SrHf2N3 (space group C2/m) | r2SCAN meta-GGA | enthalpy of formation: -1.62 eV/atom